transition-state theory on optB88-vdW//r²SCAN+rVV10 (no better than guessing on published processes) gives the initial uptake of MoOCl4 with no inhibitor on bare WC(0001), ending in W versus amorphous SiO2 with 4.1 OH per nm² (gas-phase precursor at a pressure of 10 Pa) (remark: r2SCAN+rVV10 missed its lab check on sticking probabilities; first steps on ideal surfaces, not a film's selectivity; one patch of a glass that a learned potential made; the slab has a lower form; this approach missed its lab check on selectivity; uptake on WC(0001) may be too high) a log10 of the uptake rate on WC(0001) over that on SiO$_2$ at 250 °C of 1.1, a log10 of the uptake rate on WC(0001) over that on SiO$_2$ at 400 °C of 1.9 and a log10 of the uptake rate on WC(0001) over that on SiO$_2$ at 550 °C of 2.4.